Computed values

Cu$_{6}$PtPdCd$_{2}$Mg$_{2}$ (space group R3m) / PET-OMat-S (machine-learned potential) / bulk modulus 108 GPa
AuPt (space group P4/mmm) / WC / volume 16.2 Å³ per atom
(11$\bar{2}$0) CuZr$_{4}$C$_{2}$N surface (space group R$\bar{3}$m), t$_{film}$ = 6.6 Å / HSE (remark: doubtful: it includes the strain energy of another functional's geometry) / surface energy 2.51 J/m²
MnMo5Ru2C4N4 (space group Cm), middle pair / HSE (remark: doubtful: it includes the strain energy of another functional's geometry) / interaction energy of the pair (negative for attraction) -1.320 eV
(100) Ta$_{4}$N$_{5}$ surface (space group I4/m), t$_{film}$ = 13.6 Å / MACE-MPA-0 (machine-learned potential) / surface energy 1.86 J/m²
Sc3PdO (space group I4/mcm) / r²SCAN / formation energy -1.74 eV per atom
(110) CoV$_{10}$ surface (space group C2/m), t$_{film}$ = 7.7 Å / GGA-PBEsol / theoretical band gap 0.00 eV
CaFeGe2O6 (space group C2/c), (001) surface, 5.2 Å film / r²SCAN / mean distance to the nearest neighbour 1.800 Å / distance between the film's outermost nuclei 4.662 Å / shortest distance between two atoms 1.689 Å
cadmoselite (cadmium selenide) / PET-OMat-S+D3(BJ) (machine-learned potential) / formation energy -0.55 eV per atom [observed: formation enthalpy = -144.8 kJ/mol]
(101) MgSr$_{4}$Ba$_{5}$ surface (space group P4/mmm), t$_{film}$ = 12.9 Å / r²SCAN / surface energy 0.43 J/m²
Ru$_{4}$VNb$_{3}$ (space group P4/mmm) / r²SCAN / lattice constant a 2.994 Å / lattice constant c 13.57 Å
CoPtCu (space group I4mm), (100) surface, 5.3 Å film / GGA-PBEsol / density of states within about 0.2 eV of the Fermi level 1.074 states/eV per atom / spin polarisation near the Fermi level -64.69 % / largest spin moment on one atom 1.922 μB